Calculated properties

Task: estimate the PBE0 result for La at the Al position (La_Al) in sapphire (alumina).
Answer: charge-state transition level (+1/+2) referenced to the VBM 0.74 eV and charge-state transition level (0/+1) referenced to the VBM 1.16 eV

Task: estimate the r²SCAN+rVV10 with HSE06 band edges result for a Bi vacancy (V_Bi) in monoclinic bismuth diselenide (C2/m) (remark: further charges may be stable).
Answer: charge-state transition level (−3/+1) referenced to the VBM 0.65 eV and charge-state transition level (−3/+1) under the CBM 0.38 eV

Task: estimate the HSE06 result for the O–Si complex (O_i–Si_C) in 4H-silicon carbide.
Answer: charge-state transition level (0/+2) referenced to the VBM 1.37 eV, charge-state transition level (0/+2) under the CBM 1.77 eV, charge-state transition level (−2/0) referenced to the VBM 2.77 eV and charge-state transition level (−2/0) under the CBM 0.37 eV

Task: estimate the DD-RSH-CAM result for Sn at the In position (Sn_In) in triclinic ZnIn2TeSe3 (P1) (position 1a, x/a = 0.26, y/b = 0.77, z/c = 0.51) (remark: further charges may be stable).
Answer: charge-state transition level (−1/+1) referenced to the VBM 1.59 eV and charge-state transition level (−1/+1) under the CBM 0.39 eV

Task: estimate the r²SCAN with HSE06 band edges result for Fe on Ni's site in Ni2Sc2O7 (Fd-3m) (remark: further charges may be stable).
Answer: charge-state transition level (0/+1) referenced to the VBM 1.21 eV and charge-state transition level (0/+1) under the CBM 0.79 eV

Q: What does HSE06 give for a S-on-Zn antisite (S_Zn) in tetragonal Zn2SeS (P-4m2)?
A: The charge-state transition level (0/+1) referenced to the VBM is 0.41 eV, the charge-state transition level (0/+1) under the CBM is 2.35 eV, the charge-state transition level (−1/0) referenced to the VBM is 1.79 eV, the charge-state transition level (−1/0) under the CBM is 0.97 eV, the charge-state transition level (−2/−1) referenced to the VBM is 1.79 eV and the charge-state transition level (−2/−1) under the CBM is 0.96 eV.

Task: estimate the PBE0 result for the S–In complex (S_O–In_Hf) in monoclinic hafnium oxide (remark: a level of In_Hf–S_O may be missing).
Answer: charge-state transition level (+1/+3) referenced to the VBM 2.21 eV and charge-state transition level (−1/+1) referenced to the VBM 2.56 eV

Q: What does r²SCAN with HSE06 band edges give for Y vacancy in SrY2O4 (Pnma) (site 4c at 0.08 0.25 0.39) (remark: further charges may be stable)?
A: The charge-state transition level (−2/+1) referenced to the VBM is 0.86 eV, the charge-state transition level (−2/+1) under the CBM is 4.45 eV, the charge-state transition level (−3/−2) referenced to the VBM is 1.90 eV and the charge-state transition level (−3/−2) under the CBM is 3.41 eV.

Q: What does r²SCAN with HSE06 band edges give for Zr at the La position (Zr_La) in tetragonal lanthanum vanadate (remark: further charges may be stable)?
A: The charge-state transition level (0/+1) referenced to the VBM is 3.71 eV and the charge-state transition level (0/+1) under the CBM is 0.87 eV.

Q: What does r²SCAN+rVV10 with HSE06 band edges give for a Se vacancy (V_Se) in orthorhombic Rb2CuTaSe4 (Fddd) (remark: further charges may be stable)?
A: The charge-state transition level (0/+1) referenced to the VBM is 0.97 eV and the charge-state transition level (0/+1) under the CBM is 1.94 eV.

Q: What does HSE06 give for O at the P position (O_P) in monoclinic CdGeAsP (Cc) (remark: further charges may be stable)?
A: The charge-state transition level (−1/+1) referenced to the VBM is 0.64 eV and the charge-state transition level (−1/+1) under the CBM is 0.39 eV.

Task: estimate the HSE06 result for a Dy vacancy (V_Dy) in A-type dysprosium oxide (remark: further charges may be stable; 4f levels left out).
Answer: charge-state transition level (−3/−1) referenced to the VBM 1.52 eV and charge-state transition level (−3/−1) under the CBM 4.22 eV

Task: estimate the HSE06 result for an Al-on-N antisite (Al_N) in 4H-aluminum nitride (P63mc) (position 2a, x/a = 0, y/b = 0, z/c = 0.31) (remark: further charges may be stable).
Answer: charge-state transition level (0/+1) referenced to the VBM 3.60 eV, charge-state transition level (0/+1) under the CBM 1.71 eV, charge-state transition level (−1/0) referenced to the VBM 3.93 eV, charge-state transition level (−1/0) under the CBM 1.38 eV, charge-state transition level (−2/−1) referenced to the VBM 4.63 eV and charge-state transition level (−2/−1) under the CBM 0.67 eV

Q: What does r²SCAN+rVV10 with HSE06 band edges give for Al on Mg's site in Mg2HgZnSe4 (I-42m)?
A: The charge-state transition level (0/+1) referenced to the VBM is 2.11 eV and the charge-state transition level (0/+1) under the CBM is 0.02 eV.

Task: estimate the HSE06 result for interstitial O in SrSnO3 (Imma) (remark: The perfect crystal gains by a distortion that a defect or a carrier set off in another calculation, so it is probably unstable at 0 K, and these numbers are for the undistorted form).
Answer: charge-state transition level (0/+1) referenced to the VBM 0.92 eV, charge-state transition level (0/+1) under the CBM 2.55 eV, charge-state transition level (−2/0) referenced to the VBM 2.87 eV and charge-state transition level (−2/0) under the CBM 0.60 eV

Task: estimate the HSE06 result for O at the N position (O_N) in monoclinic Sr2TaN3 (C2/c) (8f lattice site located at 0.17, 0.34, 0.37).
Answer: charge-state transition level (0/+1) referenced to the VBM 2.86 eV, charge-state transition level (0/+1) under the CBM 0.65 eV, charge-state transition level (−1/0) referenced to the VBM 3.16 eV and charge-state transition level (−1/0) under the CBM 0.35 eV